Simulation summary

LaPtAuSn2 (space group P21/m) by r2SCAN meta-GGA -> resistivity times mean free path along worst axis 26.5 ×10⁻¹⁶ Ω m²
trigonal Sc7Hf2 (space group No. 162) by r2SCAN meta-GGA -> resistivity times mean free path along worst axis 31.8 ×10⁻¹⁶ Ω m²
TaPtGa (space group P63/mmc) by r2SCAN meta-GGA -> resistivity times mean free path along worst axis 18.0 ×10⁻¹⁶ Ω m²
tetragonal NiPt3 (space group No. 139) by r2SCAN meta-GGA -> resistivity times mean free path along worst axis 7.70 ×10⁻¹⁶ Ω m², spin polarisation of current -10 %
orthorhombic MoSi (space group No. 62) by r2SCAN meta-GGA -> resistivity times mean free path along worst axis 140 ×10⁻¹⁶ Ω m²
orthorhombic Zr3As2 (space group No. 62) by r2SCAN meta-GGA -> resistivity times mean free path along worst axis 39.8 ×10⁻¹⁶ Ω m²
orthorhombic Ba3ZnIn (space group No. 63) by r2SCAN+rVV10 -> resistivity times mean free path along worst axis 121 ×10⁻¹⁶ Ω m²
tetragonal BaRh4Ge6 (space group No. 121) by r2SCAN meta-GGA -> resistivity times mean free path along worst axis 142 ×10⁻¹⁶ Ω m²